DFT results

r²SCAN gives an N vacancy near the interface of SiO2 on Si3N4 (5.0 Å into the amorphous Si3N4 from interface 2, at a site bonded to 3 Si) (remark: one site in one model; a metastable level in HSE06; the glass itself may hold the carrier; the same calculation in HSE06 missed its lab check) a 0/-1 CTL referenced to the VBM of amorphous Si3N4 of 0.31 eV.